First-principles data

Mn2 Rh1 S4 (space group C2/m) by r2SCAN meta-GGA -> largest on-site spin moment (sphere-integrated) 3.76 Bohr magnetons
Ba1 Ca2 La1 Rh1 (space group P4/mmm) by r2SCAN meta-GGA -> abs(C_Q) for Ca 5.08 MHz, maximum calcium nuclear quadrupole resonance (NQR) frequency 1.09 MHz, V_zz(La) -5.37 ×10²¹ V/m², La quadrupolar asymmetry parameter η_Q 0.00, abs(C_Q) for La 26.7 MHz, maximum lanthanum nuclear quadrupole resonance (NQR) frequency 5.73 MHz